With r2SCAN, from the optical spectrum, we obtain for VRuB3 in Cmcm a plasma energy of the free electrons of 4.30 eV. With r2SCAN+rVV10, we obtain for Ca(SCN)2 in P21/c an energy of formation of -0.5 eV per atom.